Crystal & Space group & Case & Functional & Remark & Formation energy for E_F in the middle of the band gap [eV] \\
\hline
In2Ti2O7 & C2/m, #12 & Al_Ti, growth conditions most conducive to defect formation & r2SCAN with HSE06 band edges & - & 0.72 \\
cubic GaAs & - & Mn_Ga, growth conditions most conducive to defect formation & r2SCAN with HSE06 band edges & - & 0.60 \\
PbZrO3 & Pbam & Fe on Zr's site, in the growth that favours it most & r2SCAN with HSE06 band edges & further charges may be stable & 0.02 \\
CaTiTeO6 & P312, #149 & Ti_Te, growth conditions most conducive to defect formation & r2SCAN with HSE06 band edges & further charges may be stable & 2.34 \\
NaBa3TaO6 & R-3c & W on Ta's site, in the growth that favours it most & r2SCAN with HSE06 band edges & - & -1.14 \\
ZnBeGe2N4 & I-4, #82 & Gd_Zn, assuming phase equilibrium with the bulk decomposition products & r2SCAN with HSE06 band edges & - & 2.75 \\
Mg2SeS & P3m1 & Mn on Mg's site, site 1b at 1/3 2/3 0.48, in the growth that favours it most & r2SCAN with HSE06 band edges & - & 0.06 \\
MnAlSi & I4mm, #107 & Ge_Si, growth conditions most conducive to defect formation & r2SCAN with HSE06 band edges & further charges may be stable & 0.62 \\
Sc2WO6 & P4_2/mnm, #136 & Nb_W, growth conditions most conducive to defect formation & r2SCAN with HSE06 band edges & further charges may be stable & 0.53 \\
HfSnO4 & Cmmm, #65 & Nb_Hf, growth conditions most conducive to defect formation & r2SCAN with HSE06 band edges & further charges may be stable & -0.96 \\
rutile TiO2 & P42/mnm & Ru on Ti's site, in the growth that favours it most & r2SCAN with HSE06 band edges & - & 0.35 \\
chalcopyrite CuBS2 & - & B_i, growth conditions most conducive to defect formation & r2SCAN with HSE06 band edges & further charges may be stable & 3.51 \\
Sr2ScGaO5 & Ima2 & Mg on Ga's site, in the growth that favours it most & r2SCAN with HSE06 band edges & - & -0.28 \\
scheelite-type BaWO4 & I4_1/a, #88 & F_O, growth conditions most conducive to defect formation & r2SCAN with HSE06 band edges & - & 0.52 \\
Lu2WO6 & P2/c, #13 & Lu_i, growth conditions most conducive to defect formation & r2SCAN with HSE06 band edges & - & 2.10 \\
SrMg3TiN4 & I4_1/a, #88 & O_N, Wyckoff site 16f, x = 0.08, y = 0.08, z = 0.94, optimal growth conditions for forming this defect & r2SCAN with HSE06 band edges & further charges may be stable & 0.16 \\
Sr2NF & Fd-3m & F on N's site, in the growth that favours it most & r2SCAN with HSE06 band edges & further charges may be stable & -0.09 \\
Ba3Al4O9 & P-1 & interstitial Al, in the growth that favours it most & r2SCAN with HSE06 band edges & further charges may be stable & 0.61 \\
o-Zr3N4 & - & substitutional vanadium on the zirconium site, 4c position, (x, y, z) = (0.07, 0.25, 0.12), μ_i fixed by equilibrium with the crystal's decomposition products & r2SCAN with HSE06 band edges & - & 0.85 \\
LiTaO3 & Pnma, #62 & V_Li, growth conditions most conducive to defect formation & r2SCAN with HSE06 band edges & further charges may be stable & 0.91 \\
Bi2Si2O7 & C2/m, #12 & substitutional vanadium on the bismuth site, growth conditions most conducive to defect formation & r2SCAN with HSE06 band edges & - & 0.65 \\
Ba4Sn3O10 & I4/mmm, #139 & Ba_i, growth conditions most conducive to defect formation & r2SCAN with HSE06 band edges & further charges may be stable & 2.61 \\
AgAlGe2O6 & C2/c, #15 & Ga_Ge, assuming phase equilibrium with the bulk decomposition products & r2SCAN with HSE06 band edges & further charges may be stable & 0.56 \\
CaSn(BO3)2 & R-3, #148 & Sb_Sn, growth conditions most conducive to defect formation & r2SCAN with HSE06 band edges & - & 0.03 \\
zincblende GeSi & - & La_Ge, growth conditions most conducive to defect formation & r2SCAN with HSE06 band edges & - & 4.53 \\
Bi12SnO20 & I23, #197 & Al_Sn, growth conditions most conducive to defect formation & r2SCAN with HSE06 band edges & further charges may be stable & -0.13 \\
YBi(PO4)2 & I-4m2 & Sn on Bi's site, in the growth that favours it most & r2SCAN with HSE06 band edges & further charges may be stable & 0.88 \\
ZnInGaO4 & R3m, #160 & Cr_Zn, growth conditions most conducive to defect formation & r2SCAN with HSE06 band edges & - & -1.06 \\
Na2HfSi2O7 & P-1, #2 & N_O, Wyckoff position 2i (0.22, 0.61, 0.83), at the chemical potential limit that most favours the defect & r2SCAN with HSE06 band edges & further charges may be stable & 1.51 \\
LiTbSe2 & R-3m, #166 & Mn_Li, growth conditions most conducive to defect formation & r2SCAN with HSE06 band edges & further charges may be stable & -0.40 \\
AgBi4F13 & I-4, #82 & H_i, growth conditions most conducive to defect formation & r2SCAN with HSE06 band edges & - & 1.16 \\
CaCu2O4 & I4_1/a, #88 & Gd_Ca, assuming phase equilibrium with the bulk decomposition products & r2SCAN with HSE06 band edges & further charges may be stable & -0.74 \\